Compound, Space group, Theory, Result
orthorhombic Ta2W5Mo, #55, r2SCAN, PDOS(EF) of tantalum 5d orbitals per eV per atom of Ta 0.23; PDOS(EF) of tungsten 5d orbitals per eV per atom of W 0.29; PDOS(EF) of molybdenum 4d orbitals per eV per atom of Mo 0.34
tetragonal LaScP, #129, r2SCAN, PDOS(EF) of lanthanum 5d orbitals per eV per atom of La 0.32; PDOS(EF) of lanthanum 4f orbitals per eV per atom of La 0.066; PDOS(EF) of scandium 3d orbitals per eV per atom of Sc 0.65; PDOS(EF) of phosphorus 3p orbitals per eV per atom of P 0.060